First-principles data

| compound | case | method | remark | Φ$_{coated}$ − Φ$_{uncoated}$ [eV] |
|---|---|---|---|---|
| pristine (110) facet of W | ordered monolayer of the thiol C11H22S (R-SH → RS* + ½ H2, R = undec-10-enyl), 4.04 molecules per nm², 2 per cell | r²SCAN+rVV10 on rev-vdW-DF2 geometries | this kind of calculation missed its lab check; such changes were mostly too negative | -1.87 |